Calculated properties

compound & symmetry & system & functional & result \\
\hline
Ra2TeF2 & I4/mmm & As substituting for Te, 1 in 5 & r2SCAN & cell parameter a 4.471 Å; cell parameter along the c axis 14.51 Å; relative variation of the volume per atom -0.886 % \\
Mg₂PdGa₈ & No. 65 & Pb replacing Ga (PbGa) (site 1 of 3), 1 out of 24 & PBEsol & cell parameter a 6.025 Å; unit-cell parameter b 6.148 Å; cell parameter along the c axis 10.77 Å; ⟨d⟩ from the doped site to its 12 NNs 3.146 Å; relative variation of the volume per atom 3.130 % \\
Zr₈C₃N₄O & No. 166 & Si replacing C (SiC), 1 out of 6 & r2SCAN & cell parameter a 6.625 Å; cell parameter along the c axis 16.21 Å; ⟨d⟩ from the doped site to its 6 NNs 2.469 Å; relative variation of the volume per atom 3.166 % \\
AuCu2InSn4 & P-3m1 & Pt substituting for Cu, 1 in 8 & r2SCAN & cell parameter a 4.357 Å; cell parameter along the c axis 10.78 Å; ⟨d⟩ from the doped site to its 8 NNs 2.772 Å; relative variation of the volume per atom 0.472 % \\